Computed values

## Ga for Si in plane 3 (site 1, with 3 Ge and 1 Si as neighbours) at a contact of amorphous Ti0.50(Si,Ge)0.50 on Si0.5Ge0.5, sample 17
r2SCAN (VASP, relaxed) results
segregation energy from the bulk: -0.279 eV
shift of the electron barrier: 0.553 eV
volume added by the dopant: -1.51 Å³

## aluminum impurity occupying silicon site 8 in plane 4, surrounded by 4 Si, at an amorphous Ti0.50Si0.50 contact on silicon (wide sample 7)
r2SCAN (VASP, relaxed) results
segregation energy from the bulk: -0.599 eV
shift of the electron barrier: 0.367 eV
volume added by the dopant: 2.28 Å³